Computed values

AlKS₄Si (I222), element: S | DFT (r2SCAN) | mean screening shift of S 2p3/2 1.34 eV